First-principles data

We ran HSE06 on the (11-20) surface of Zr2PbC (P63/mmc) (5.1 Å film) and found that its computed band gap is 0.00 eV. When Ti2SeS5 (Pm) is calculated with r2SCAN+D3(BJ), the computed band gap is 0.55 eV.